First-principles data

With MS2, we obtain for Ge2 Pd1 Pt3 Si2 (Pm) (uniaxially strained by +0.8% along [001]) a DOS within ~0.2 eV of EF of 0.251 states/eV per atom.